Calculated properties

Measurements on ZnS (phase not stated) find a shear modulus of 31 GPa (polycrystal, 298 K), a Young's modulus of 74.5 GPa (CVD) and a Poisson's ratio of 0.31 (ceramic, 293 K, polycrystal average computed from measured single-crystal data). Within MACE-MPA-0 (machine-learned potential), rock-salt zinc monosulfide is found to have a shear modulus (Hill average) of 46.26 GPa, a Young's modulus (Hill average) of 117.4 GPa, an elastic constant C11 of 131.4 GPa, an elastic constant C12 of 61.01 GPa, an elastic constant C44 of 55.53 GPa and a Poisson's ratio (Hill average) of 0.269.
Zr<sub>2</sub>PtPd<sub>3</sub>Si<sub>4</sub> [P-4m2, no. 115] was studied in DFT (r2SCAN), where its bulk modulus equals 170 GPa.
Within PET-MAD-S 1.6 (machine-learned potential), SrMg2InGe [I4mm] is found to have a bulk modulus of 41 GPa.
WRe<sub>4</sub>Al [F-43m, no. 216] was studied in DFT (r2SCAN), where its volume equals 15.7 Å³/atom.